r2SCAN run on BaAu₂ZnIn (I-4m2, no. 119) finished: principal component of the electric field gradient at the gold site = 13.6 ×10²¹ V/m², electric field gradient asymmetry η at the gold nucleus = 0.72
r2SCAN run on a-Al₀.₇Y₀.₃O₁.₅/GaN (remark: a learned potential made the glass) finished: insulator mass density ρ = 3.710 g cm⁻³, high-frequency dielectric constant of the insulator = 3.046